r2SCAN on HSE06 geometries predicts that the (Fe_Ga–Li_Ga) defect complex in wurtzite gallium nitride (charge 0, spin 5/2, about C1 symmetry, nucleus: Ga with 4 N at 1.93 to 1.95 Å, 4.51 Å from the atom with the most spin) (remark: the ground state is unsure; may be spin-contaminated; the isotropic part lacks core polarization; in a test radical the isotropic part was over 25% off the all-electron value) has a Fermi contact term for ⁶⁹Ga of -21.0 MHz and a ⁶⁹Ga anisotropic hyperfine parameter b (A∥ = a + 2b) of 0.35 MHz. DD-PBE0 on HSE06 geometries gives Li on Ga's site next to Sn on Ga's site in β-Ga2O3 in C2/m (charge +1, spin 1, on the Ga site with 4 O at a mean 1.84 Å and the Ga site with 6 O at a mean 2.00 Å, about Cs symmetry, nucleus: Ga with 4 O at 1.81 to 1.89 Å, 1.89 Å from the atom with the most spin, mean of 2 alike) (remark: the isotropic part lacks core polarization) a Fermi contact term for ⁶⁹Ga of -40.2 MHz and a ⁶⁹Ga anisotropic hyperfine parameter b (A∥ = a + 2b) of 0.63 MHz.